PBEsol gives AlInPAs (R3m, #160) ((0001) biaxial strain, ε = +1%) a strain normal to the (0001) plane of -0.568 %.
PBEsol predicts that MoZrN₂ (P-6m2, #187) ((0001) biaxial strain, ε = +1%) has a strain normal to the (0001) plane of -0.476 %.
PBE gives Al₄GaAs₄Sb (R3m, #160) ((0001) biaxial strain, ε = -2.4%) a strain normal to the (0001) plane of 1.186 %.
PBE+D3(BJ) predicts that Hf₂S₂TeSe (P3m1, #156) ((0001) biaxial strain, ε = +1.2%) has a strain normal to the (0001) plane of -0.519 %.
PBEsol gives Zn₆Cd₂S₇Se (P3m1, #156) ((0001) biaxial strain, ε = +1.6%) (remark: doubtful) a strain normal to the (0001) plane of -0.993 %.
r2SCAN predicts that Rh₃Si₂ (P-3m1, #164) ((0001) biaxial strain, ε = -1%) has a strain normal to the (0001) plane of 1.314 %.
PBE gives AlSc₄N₅ (R-3m, #166) ((0001) biaxial strain, ε = +2%) a strain normal to the (0001) plane of -0.787 %.
PBE gives MoN (P63/mmc) (-2% biaxial strain in the (0001) plane) a strain normal to the (0001) plane of 1.050 %.